| Formula | Case | Theory | Remark | Result |
|---|---|---|---|---|
| film of Sc2Si2O7 on 4H-SiC | - | dielectric-dependent PBE0 | a learned potential made the glass | theoretical band gap of the dielectric 7.462 eV |
| Cl interstitial at the Ti5Si3/Si0.5Ge0.5 interface with Ti5Si3(0001) ∥ Si0.5Ge0.5(111) | 1.88×10¹⁴ cm⁻² | r2SCAN | the contact is strongly strained; a lone dopant may differ; an idealized interface; this method failed its lab check | energy difference, bulk interstitial in Si0.5Ge0.5 minus principal interface site 2.27 eV; interstitial site energy at the interface, referenced to the main interface site 0.00 eV; energy difference, bulk interstitial in Ti5Si3 minus principal interface site -1.90 eV |
| HfN/β-Ga2O3(-201) Schottky contact | - | r2SCAN | - | specific interfacial energy -2.56 J m⁻² |
| 2D heterostructure MoxW1−xTe2 (x = 0.5)/WSTe | - | r2SCAN+rVV10 | - | binding energy per unit area 17.68 meV/Å²; interlayer spacing 3.965 Å; potential step due to the interface dipole 0.058 eV |
| tetragonal GeO2(110)/AlAs(110) heterojunction | - | r2SCAN+rVV10 with HSE06 band edges | - | valence band lineup (film measured from the substrate) -2.06 eV; conduction band lineup (film measured from the substrate) -0.29 eV |
| Mg solute in Pt at 500 K | - | r2SCAN | - | free energy of solute segregation to grain boundaries 0.024 eV; ΔE_seg (deepest site) -0.188 eV; volume change per solute atom -0.526 Å³ |
| Mo3Be on amorphous SiO2 | - | r2SCAN with HSE06 band edges | a learned potential made the glass; doubtful | p-type Schottky barrier height 5.142 eV |
| BaF2(111) on top of Ti(0001) | - | r2SCAN+rVV10 | this method missed its lab check | out-of-plane static dielectric constant of the film 7.40 |
| RuSb2(101)/PbS(100) heterojunction | - | r2SCAN+rVV10 with HSE06 band edges | - | valence band lineup (film measured from the substrate) 0.32 eV |
| ZrCr2/diamond(001) Schottky contact | - | r2SCAN | - | specific interfacial energy 2.89 J m⁻² |
| crystalline Nb3Al/HfO2, with 2 interfacial O atoms per nm² | - | r2SCAN with HSE06 band edges | a learned potential made the glass; doubtful | p-type Schottky barrier height 4.081 eV |
| ZrIr2/ZnO(000-1) Schottky contact | - | r2SCAN | - | specific interfacial energy -1.86 J m⁻² |
| amorphous B0.5Si0.5O0.7N0.7 on 4H-SiC | - | r2SCAN | a learned potential made the glass | dielectric film density 2.178 g/cm^3; electronic dielectric constant of the gate insulator 2.746 |
| interface of LaScxIn1−xO3 (x = 0.5) with BaSnO3, pseudomorphic on Ba0.5Pb0.5ZrO3(001) | - | a dielectric-dependent hybrid + spin-orbit coupling | this method failed a lab check: barrier for electrons | conduction band lineup (second layer measured from the first layer) -3.797 eV |
| Pnnm CuSe2(101) on Fm-3m DyH2(111) | - | r2SCAN+rVV10 | - | work per unit area to separate the interface into two free surfaces 2.62 J m⁻²; shortest interfacial contact distance 2.72 Å; ΔΦ (film relative to the substrate) 2.26 eV |
| interface of β-(AlxIn1−x)2O3 (x = 0.75) with β-Ga2O3, pseudomorphic on β-AlGaO3(010) | - | a dielectric-dependent hybrid + spin-orbit coupling | - | conduction band lineup (second layer measured from the first layer) -0.747 eV; theoretical band gap E_g of the first layer 6.210 eV; theoretical band gap E_g of the second layer 5.234 eV |